Simulation summary

We ran LMBJ on ordered Ba0.5Sr1.5MgSi2O7 in Cm and found that its CBM effective mass is 0.57 m_0.